Calculated properties

Crystal  Space group  Method  Volume [Å^3/atom]
NpCo2Ge2  I4/mmm  SevenNet-l3i5 (machine-learned potential)  15.7